Calculated properties

IrRuZrSc [F-43m] by r2SCAN (remark: metallic, and in good metals electrons carry most of the heat) → electronic part of the thermal conductivity at 300 K derived from the electrical resistivity via the W–F law 49 W/(m K), K/μ 2.13, speed of sound (longitudinal) 5.38 km/s, shear sound velocity 2.89 km/s, average elastic wave velocity vm 3.23 km/s, ΘD 374 K, minimum phonon thermal conductivity 0.94 W/(m K)
Sr5Mg [P4/mmm] by r2SCAN → volume 50.2 Å³/atom